First-principles data

At the HSE06 with spin–orbit coupling level, positive charge carriers (holes) in orthorhombic CaCl2 (No. 58) shows a Seebeck coefficient at 900 K and a carrier concentration of 1e+18 cm⁻³ of 868 uV/K, a Seebeck coefficient at 900 K and a carrier concentration of 1e+19 cm⁻³ of 670 uV/K, a Seebeck coefficient at 900 K and a carrier concentration of 1e+20 cm⁻³ of 472 uV/K and a Seebeck coefficient at 900 K and a carrier concentration of 1e+21 cm⁻³ of 276 uV/K.

According to r²SCAN with spin–orbit coupling, positive charge carriers (holes) in Na2SeO4 (No. 70) (remark: The holes are so heavy that they may hop rather than move in bands, which the calculation assumes) has a Seebeck coefficient at 900 K and a carrier concentration of 1e+18 cm⁻³ of 849 uV/K, a Seebeck coefficient at 900 K and a carrier concentration of 1e+19 cm⁻³ of 651 uV/K, a Seebeck coefficient at 900 K and a carrier concentration of 1e+20 cm⁻³ of 452 uV/K and a Seebeck coefficient at 900 K and a carrier concentration of 1e+21 cm⁻³ of 253 uV/K.

At the HSE06 with spin–orbit coupling level, n-type conduction in ZrSnO4 (No. 119) shows a Seebeck coefficient at 900 K and a carrier concentration of 1e+18 cm⁻³ of -545 uV/K, a Seebeck coefficient at 900 K and a carrier concentration of 1e+19 cm⁻³ of -348 uV/K and a Seebeck coefficient at 900 K and a carrier concentration of 1e+20 cm⁻³ of -165 uV/K.

At the r²SCAN with spin–orbit coupling level, n-type conduction in La2GeI2 (No. 166) (remark: The undoped crystal's own electrons and holes change the coefficient by 10 μV/K or more up to 10¹⁹ per cm³ at 600 K and up to 10²⁰ at 900 K, and the second set's often at heavier doping and lower temperature too. Those values hang on the gap, and on giving electrons and holes the same relaxation time. r2SCAN usually makes a gap too narrow. HSE06 gives these bands a gap of 0.60 eV) shows a Seebeck coefficient at 900 K and a carrier concentration of 1e+18 cm⁻³ of -218 uV/K, a Seebeck coefficient at 900 K and a carrier concentration of 1e+19 cm⁻³ of -266 uV/K, a Seebeck coefficient at 900 K and a carrier concentration of 1e+20 cm⁻³ of -278 uV/K and a Seebeck coefficient at 900 K and a carrier concentration of 1e+21 cm⁻³ of -100 uV/K.

According to r²SCAN with spin–orbit coupling, n-type conduction in KLaGeS4 (No. 4) has a Seebeck coefficient at 900 K and a carrier concentration of 1e+18 cm⁻³ of -702 uV/K, a Seebeck coefficient at 900 K and a carrier concentration of 1e+19 cm⁻³ of -504 uV/K, a Seebeck coefficient at 900 K and a carrier concentration of 1e+20 cm⁻³ of -306 uV/K and a Seebeck coefficient at 900 K and a carrier concentration of 1e+21 cm⁻³ of -114 uV/K.

At the r²SCAN with spin–orbit coupling level, n-type conduction in CuSnSbSe3 (No. 11) (remark: The undoped crystal's own electrons and holes change the coefficient by 10 μV/K or more up to 10¹⁹ per cm³ at 600 K and up to 10²⁰ at 900 K, and the second set's often at heavier doping and lower temperature too. Those values hang on the gap, and on giving electrons and holes the same relaxation time. r2SCAN usually makes a gap too narrow. HSE06 gives these bands a gap of 0.66 eV) shows a Seebeck coefficient at 900 K and a carrier concentration of 1e+18 cm⁻³ of -30 uV/K, a Seebeck coefficient at 900 K and a carrier concentration of 1e+19 cm⁻³ of -129 uV/K, a Seebeck coefficient at 900 K and a carrier concentration of 1e+20 cm⁻³ of -281 uV/K and a Seebeck coefficient at 900 K and a carrier concentration of 1e+21 cm⁻³ of -123 uV/K.

At the r²SCAN with spin–orbit coupling level, positive charge carriers (holes) in Cs2SnI6 double perovskite (remark: The undoped crystal's own electrons and holes change the coefficient by 10 μV/K or more up to 10¹⁸ per cm³ at 300 K, up to 10¹⁹ at 600 K and up to 10²⁰ at 900 K, and the second set's often at heavier doping and lower temperature too. Those values, of which some even have their sign reversed, hang on the gap, and on giving electrons and holes the same relaxation time. r2SCAN usually makes a gap too narrow. HSE06 gives these bands a gap of 0.64 eV) shows a Seebeck coefficient at 900 K and a carrier concentration of 1e+18 cm⁻³ of -93 uV/K, a Seebeck coefficient at 900 K and a carrier concentration of 1e+19 cm⁻³ of -56 uV/K, a Seebeck coefficient at 900 K and a carrier concentration of 1e+20 cm⁻³ of 215 uV/K and a Seebeck coefficient at 900 K and a carrier concentration of 1e+21 cm⁻³ of 146 uV/K.

According to HSE06 with spin–orbit coupling, n-type conduction in dehydroxylated pyrophyllite (Al2Si4O11) has a Seebeck coefficient at 900 K and a carrier concentration of 1e+18 cm⁻³ of -548 uV/K, a Seebeck coefficient at 900 K and a carrier concentration of 1e+19 cm⁻³ of -352 uV/K and a Seebeck coefficient at 900 K and a carrier concentration of 1e+20 cm⁻³ of -168 uV/K.

At the r²SCAN with spin–orbit coupling level, positive charge carriers (holes) in α-Sr2P2O7 shows a Seebeck coefficient at 900 K and a carrier concentration of 1e+18 cm⁻³ of 762 uV/K, a Seebeck coefficient at 900 K and a carrier concentration of 1e+19 cm⁻³ of 564 uV/K, a Seebeck coefficient at 900 K and a carrier concentration of 1e+20 cm⁻³ of 366 uV/K and a Seebeck coefficient at 900 K and a carrier concentration of 1e+21 cm⁻³ of 171 uV/K.

At the HSE06 with spin–orbit coupling level, n-type conduction in Sr2SiS4 (No. 11) shows a Seebeck coefficient at 900 K and a carrier concentration of 1e+18 cm⁻³ of -634 uV/K, a Seebeck coefficient at 900 K and a carrier concentration of 1e+19 cm⁻³ of -437 uV/K, a Seebeck coefficient at 900 K and a carrier concentration of 1e+20 cm⁻³ of -246 uV/K and a Seebeck coefficient at 900 K and a carrier concentration of 1e+21 cm⁻³ of -98 uV/K.

At the HSE06 with spin–orbit coupling level, electrons in Al4B6O15 (R3) shows a Seebeck coefficient at 900 K and a carrier concentration of 1e+18 cm⁻³ of -571 uV/K, a Seebeck coefficient at 900 K and a carrier concentration of 1e+19 cm⁻³ of -374 uV/K, a Seebeck coefficient at 900 K and a carrier concentration of 1e+20 cm⁻³ of -186 uV/K and a Seebeck coefficient at 900 K and a carrier concentration of 1e+21 cm⁻³ of -44 uV/K.

According to HSE06 with spin–orbit coupling, n-type conduction in SrPdSi (No. 198) has a Seebeck coefficient at 900 K and a carrier concentration of 1e+18 cm⁻³ of 25 uV/K, a Seebeck coefficient at 900 K and a carrier concentration of 1e+19 cm⁻³ of 25 uV/K, a Seebeck coefficient at 900 K and a carrier concentration of 1e+20 cm⁻³ of 25 uV/K and a Seebeck coefficient at 900 K and a carrier concentration of 1e+21 cm⁻³ of 23 uV/K.

According to r²SCAN with spin–orbit coupling, positive charge carriers (holes) in Ag4TeO5 (No. 87) (remark: The undoped crystal's own electrons and holes change the coefficient by 10 μV/K or more up to 10¹⁹ per cm³ at 300 K, up to 10²¹ at 600 K and up to 10²¹ at 900 K, and the second set's often at heavier doping and lower temperature too. Those values, of which some even have their sign reversed, hang on the gap, and on giving electrons and holes the same relaxation time. r2SCAN usually makes a gap too narrow. HSE06 gives these bands a gap of 0.86 eV) has a Seebeck coefficient at 900 K and a carrier concentration of 1e+18 cm⁻³ of -110 uV/K, a Seebeck coefficient at 900 K and a carrier concentration of 1e+19 cm⁻³ of -108 uV/K, a Seebeck coefficient at 900 K and a carrier concentration of 1e+20 cm⁻³ of -78 uV/K and a Seebeck coefficient at 900 K and a carrier concentration of 1e+21 cm⁻³ of 177 uV/K.

According to r²SCAN with spin–orbit coupling, positive charge carriers (holes) in NdRh3C (No. 221) (remark: The undoped crystal's own electrons and holes change the coefficient by 10 μV/K or more up to 10²¹ per cm³ at 300 K, up to 10²¹ at 600 K and up to 10²¹ at 900 K, and the second set's often at heavier doping and lower temperature too. Those values, of which some even have their sign reversed, hang on the overlap, and on giving electrons and holes the same relaxation time. r2SCAN can close a real gap. In the DFT code and without spin-orbit coupling, HSE06 gives these bands no gap) has a Seebeck coefficient at 900 K and a carrier concentration of 1e+18 cm⁻³ of -13 uV/K, a Seebeck coefficient at 900 K and a carrier concentration of 1e+19 cm⁻³ of -13 uV/K, a Seebeck coefficient at 900 K and a carrier concentration of 1e+20 cm⁻³ of -12 uV/K and a Seebeck coefficient at 900 K and a carrier concentration of 1e+21 cm⁻³ of 1 uV/K.

According to r²SCAN with spin–orbit coupling, n-type conduction in CdC2O4 (No. 14) has a Seebeck coefficient at 900 K and a carrier concentration of 1e+18 cm⁻³ of -849 uV/K, a Seebeck coefficient at 900 K and a carrier concentration of 1e+19 cm⁻³ of -651 uV/K, a Seebeck coefficient at 900 K and a carrier concentration of 1e+20 cm⁻³ of -452 uV/K and a Seebeck coefficient at 900 K and a carrier concentration of 1e+21 cm⁻³ of -254 uV/K.

According to HSE06 with spin–orbit coupling, n-type conduction in HfPtSi (No. 62) has a Seebeck coefficient at 900 K and a carrier concentration of 1e+18 cm⁻³ of -19 uV/K, a Seebeck coefficient at 900 K and a carrier concentration of 1e+19 cm⁻³ of -21 uV/K, a Seebeck coefficient at 900 K and a carrier concentration of 1e+20 cm⁻³ of -35 uV/K and a Seebeck coefficient at 900 K and a carrier concentration of 1e+21 cm⁻³ of -62 uV/K.